r2SCAN run on Sr2PbNbO6 in I4/m, No. 87 finished: ΔEf = -2.6 eV per atom
PET-MAD-S 1.6 (machine-learned potential) run on AgPbF6 in P-1 finished: ΔEf = -1.8 eV per atom
LDA run on ZrTaNb2N4 in R-3m (remark: doubtful: it includes the strain energy of another functional's geometry) finished: ΔEf = -1.8 eV per atom
PBEsol run on CaAl2 in I4/mmm finished: ΔEf = -0.1 eV per atom [measured: CaAl2 (Fd-3m): formation enthalpy -100 kJ/mol]
PET-OMAD-S (machine-learned potential) run on SnPb5Ge6 in P-4m2 finished: ΔEf = 0.2 eV per atom
PBE+U run on Ni2P3O10 in P2_1/m, No. 11 finished: ΔEf = -2.2 eV per atom
LDA run on LuGaO3 in R3c finished: ΔEf = -3.1 eV per atom
PET-OMAD-S+D3(BJ) (machine-learned potential) run on In5Al3N4P4 in P3m1, No. 156 finished: ΔEf = -0.2 eV per atom
r2SCAN run on ordered Ga0.8Al0.2P in R3m, No. 160 finished: ΔEf = -0.6 eV per atom
LDA run on CsRbAgInCl6 in F-43m, No. 216 finished: ΔEf = -1.8 eV per atom
PET-OMAD-S (machine-learned potential) run on InScAlN3 in Cm, No. 8 finished: ΔEf = -1.0 eV per atom
RPBE run on CaNiPCl in I-4m2, No. 119 finished: ΔEf = -0.7 eV per atom
PBE run on ordered Mo0.5W0.5Sb in P-3m1, No. 164 finished: ΔEf = 0.4 eV per atom
r2SCAN run on TiNb3Ru6Al2 in P-3m1, No. 164 finished: ΔEf = -0.7 eV per atom
PBE run on Hg2AsBr in P3m1 finished: ΔEf = -0.2 eV per atom
PBEsol run on CuY3S3TeSe in P-6, No. 174 finished: ΔEf = -1.2 eV per atom
LDA run on ordered Ti0.75Zr0.25N in C2/m, No. 12 finished: ΔEf = -2.4 eV per atom
MACE-MPA-0 (machine-learned potential) run on Pb2AlTaO6 in P4/mmm, No. 123 finished: ΔEf = -2.3 eV per atom
MACE-MPA-0 (machine-learned potential) run on TaMo2CrN4 in P-6m2, No. 187 finished: ΔEf = -0.5 eV per atom
PBE+U run on Cs4Rb2V2O7 in P2_1/c, No. 14 finished: ΔEf = -2.1 eV per atom
PBEsol run on Y2Ga3N5 in Immm finished: ΔEf = -0.7 eV per atom
PBE run on Sc4YB2N7 in Cm, No. 8 finished: ΔEf = -1.2 eV per atom
r2SCAN run on Hf5C4N in R-3m finished: ΔEf = -1.4 eV per atom
LDA run on Nb2O5 in Pbam (remark: doubtful: it includes the strain energy of another functional's geometry) finished: ΔEf = -2.9 eV per atom [measured: Nb2O5 (α, P2/m): formation enthalpy -1899.5 kJ/mol (298 K)]